Computed values

triclinic SrCaIrAuIn4 (P1) / DFT-LDA (remark: doubtful: it includes the strain energy of another functional's geometry) / alloy formation enthalpy from the Amm2 parent compounds Sr2IrAuIn4 and Ca2IrAuIn4: 2.952 meV/atom